Calculated properties

Within BLYP, a Sb atom occupying a Sn lattice site in NiAs-type AuSn (1 of 16 replaced) is found to have a density of states within about 0.4 eV of the Fermi level of 0.352 states/eV per atom.
the platinum indium silicide Pt$_{5}$InSi (P4/mmm, No. 123) was studied in DFT-PBEsol (remark: doubtful), where its density of states within about 0.4 eV of the Fermi level equals 0.383 states/eV per atom.
Within SCAN, intermetallic HfScW$_{2}$V$_{2}$ (Imm2, No. 44) is found to have a density of states within about 0.4 eV of the Fermi level of 1.506 states/eV per atom.
Within DFT-PBEsol, a B atom occupying a C lattice site in Nb$_{2}$CAs MAX phase (P6$_{3}$/mmc, No. 194) (1 of 8 replaced) is found to have a density of states within about 0.4 eV of the Fermi level of 0.338 states/eV per atom.
intermetallic FePtNi$_{6}$ (P4/mmm, No. 123) was studied in DFT-PBEsol, where its density of states within about 0.4 eV of the Fermi level equals 1.227 states/eV per atom, its spin polarisation near the Fermi level equals -46.31 % and its largest spin moment on one atom equals 2.799 μB.
Within r²SCAN+rVV10, a neutral Mo vacancy defect (site 2 of 2) in titanium molybdenum nitride TiMoN$_{2}$ (P3m1, No. 156) (32-atom supercell) is found to have a density of states within about 0.4 eV of the Fermi level of 0.493 states/eV per atom.
A S atom occupying a B lattice site in lithium zirconium iridium boride Li$_{3}$Zr$_{2}$Ir$_{3}$B (R3m, No. 160) (1 of 4 replaced) was studied in DFT-PBE, where its density of states within about 0.4 eV of the Fermi level equals 0.491 states/eV per atom.
Si2CGe (P3m1) was studied in WC, where its density of states within about 0.4 eV of the Fermi level equals 0.151 states/eV per atom.
Substitutional Zr in Hf (Cmcm, No. 63) (biaxial ε$_{∥}$ = +0.75% on (10$\bar{1}$0), 6.25% Zr) was studied in vdW-DF-cx, where its density of states within about 0.4 eV of the Fermi level equals 0.892 states/eV per atom.
Within DFT-r2SCAN, the hafnium titanium vanadium oxide HfTiV$_{2}$O$_{8}$ (Immm, No. 71) is found to have a density of states within about 0.4 eV of the Fermi level of 0.252 states/eV per atom, a spin polarisation near the Fermi level of 99.05 % and a largest spin moment on one atom of 1.020 μB.
Within DFT (LDA), a neutral P vacancy in CdSnPAs (R3m) (28-atom cell) is found to have a density of states within about 0.4 eV of the Fermi level of 0.303 states/eV per atom.
Within DFT-PBE, W substituting for Nb in Nb2N (P-3m1) (1 in 18) is found to have a density of states within about 0.4 eV of the Fermi level of 0.474 states/eV per atom.
A W atom occupying a Ti lattice site in ordered Zr$_{0.5}$Ti$_{0.5}$N (R$\bar{3}$m, No. 166) (1 of 7 replaced) was studied in DFT-PBEsol, where its density of states within about 0.4 eV of the Fermi level equals 0.407 states/eV per atom.
YCo2Ge2 (I4/mmm) was studied in optB86b-vdW, where its density of states within about 0.4 eV of the Fermi level equals 0.671 states/eV per atom.
A Nb atom occupying a Ti lattice site in ordered Hf$_{0.75}$Ti$_{0.25}$N (Pm$\bar{3}$m, No. 221) (1 of 4 replaced) was studied in DFT (LDA), where its density of states within about 0.4 eV of the Fermi level equals 0.353 states/eV per atom.
Within DFT (LDA), the scandium chloride Sc$_{5}$Cl$_{8}$ (C2/m, No. 12) (remark: doubtful) is found to have a density of states within about 0.4 eV of the Fermi level of 0.389 states/eV per atom.
A Co atom occupying a Ru lattice site (site 2 of 2) in intermetallic NbRu$_{3}$ (P4/mmm, No. 123) (-1.6% (001) epitaxial strain, dopant fraction 1/24) was studied in DFT-r2SCAN, where its density of states within about 0.4 eV of the Fermi level equals 1.029 states/eV per atom.
Within DFT-PBE, NaCl-type SnAs (remark: doubtful) is found to have a density of states within about 0.4 eV of the Fermi level of 0.383 states/eV per atom.
A Ge atom occupying a Sn lattice site in SnSb$_{2}$Se$_{2}$Te$_{2}$ (R$\bar{3}$m, No. 166) (1 of 4 replaced) was studied in DFT (LDA), where its density of states within about 0.4 eV of the Fermi level equals 0.389 states/eV per atom.
A N atom occupying an O lattice site (site 4 of 4) in ruthenium iridium oxide Ru$_{3}$IrO$_{8}$ (P2/m, No. 10) (3.12% N substitution) was studied in DFT (LDA), where its density of states within about 0.4 eV of the Fermi level equals 0.553 states/eV per atom.
intermetallic CoRuAl$_{2}$ (Fm$\bar{3}$m, No. 225) was studied in DFT-PBEsol (remark: doubtful), where its density of states within about 0.4 eV of the Fermi level equals 0.496 states/eV per atom.
A neutral S vacancy defect (site 3 of 4) in niobium molybdenum sulfide NbMoS$_{4}$ (R3m, No. 160) (24-atom supercell) was studied in vdW-DF-cx, where its density of states within about 0.4 eV of the Fermi level equals 0.476 states/eV per atom.
Within DFT (LDA), the lanthanum palladium germanide LaPd$_{2}$Ge$_{2}$ (Fmmm, No. 69) ((110) biaxial strain ε$_{∥}$ = +1.6%, ordered-cell indexing) is found to have a density of states within about 0.4 eV of the Fermi level of 0.625 states/eV per atom.
IrNi3Si4 (Pm) was studied in DFT-r2SCAN, where its density of states within about 0.4 eV of the Fermi level equals 0.272 states/eV per atom.